DFT results

gaseous SnH(NMe2)2⁺, singlet, cation of: bis(dimethylamido)hydridotin / ωB97X-D3(BJ) / ZPE correction: 4.699 eV
gaseous SiF(NMe2)3, name: tris(dimethylamino)fluorosilane / ωB97X-D3(BJ) / ZPE correction: 6.898 eV
gaseous Mo(O)H2⁺, doublet, cation of: dihydridooxomolybdenum / ωB97X-D3(BJ) / ZPE correction: 0.445 eV
gaseous Ru(MeCp)2, name: bis(methylcyclopentadienyl)ruthenium / ωB97X-D3(BJ) / ZPE correction: 6.183 eV
gaseous Mg(SH)⁻, singlet, anion of: (sulfanyl)magnesium / ωB97X-D3(BJ) / ZPE correction: 0.211 eV
gaseous Fe(acac)2⁺, sextet, cation of: bis(acetylacetonato)iron / ωB97X-D3(BJ) / ZPE correction: 6.185 eV
gaseous ZrFCl2⁻, singlet, anion of: dichlorofluorozirconium / ωB97X-D3(BJ) (remark: a ground state's spin is unsure) / ZPE correction: 0.098 eV
gaseous SiOBr2⁺, doublet, cation of: dibromooxosilicon / ωB97X-D3(BJ) / ZPE correction: 0.157 eV
gaseous BaCl2, name: barium dichloride / ωB97X-D3(BJ) / ZPE correction: 0.039 eV
gaseous Ga(MeCp)Me2⁻, doublet, anion of: dimethyl(methylcyclopentadienyl)gallium / ωB97X-D3(BJ) / ZPE correction: 4.917 eV
gaseous TiCl4(NCMe), name: (acetonitrile)tetrachlorotitanium / ωB97X-D3(BJ) / ZPE correction: 1.452 eV
gaseous TiCp2Me⁻, triplet, anion of: bis(cyclopentadienyl)(methyl)titanium / ωB97X-D3(BJ) / ZPE correction: 5.488 eV
gaseous Ni(CO)3(PH3), name: tricarbonyl(phosphine)nickel / ωB97X-D3(BJ) / ZPE correction: 1.408 eV
gaseous InFI2⁻, doublet, anion of: fluorodiiodoindium / ωB97X-D3(BJ) / ZPE correction: 0.067 eV
gaseous Fe(CO)3(NMe3)⁺, quartet, cation of: tricarbonyl(trimethylamine)iron / ωB97X-D3(BJ) (remark: a ground state's spin is unsure) / ZPE correction: 3.984 eV
gaseous TiH2F2, name: difluorodihydridotitanium / ωB97X-D3(BJ) / ZPE correction: 0.462 eV / minimum harmonic frequency ω_min: 187 cm-1 / highest harmonic frequency ω_max: 1869 cm-1
gaseous Li(OAc)⁻, doublet, anion of: (acetato)lithium / ωB97X-D3(BJ) (remark: more diffuse functions might bind the anion more) / ZPE correction: 1.403 eV / minimum harmonic frequency ω_min: 58 cm-1 / highest harmonic frequency ω_max: 3169 cm-1
gaseous Mo(CO)3(CNMe)⁻, doublet, anion of: tricarbonyl(methyl isocyanide)molybdenum / ωB97X-D3(BJ) / ZPE correction: 1.933 eV
gaseous GeH2(NH3)⁻, doublet, in loosely held pieces, anion of: amminedihydridogermanium / ωB97X-D3(BJ) / ZPE correction: 1.269 eV / minimum harmonic frequency ω_min: 53 cm-1 / highest harmonic frequency ω_max: 3595 cm-1
gaseous LuCl2, name: lutetium dichloride / ωB97X-D3(BJ) / ZPE correction: 0.047 eV
gaseous SiMe2(NEt2), name: (diethylamido)dimethylsilicon / ωB97X-D3(BJ) / ZPE correction: 5.841 eV
gaseous S2F10, name: disulfur decafluoride / ωB97X-D3(BJ) / ZPE correction: 1.005 eV
gaseous MoCp2(OH)⁺, singlet, cation of: bis(cyclopentadienyl)(hydroxo)molybdenum / ωB97X-D3(BJ) / ZPE correction: 5.090 eV
gaseous CdF2, name: cadmium difluoride / ωB97X-D3(BJ) / ZPE correction: 0.090 eV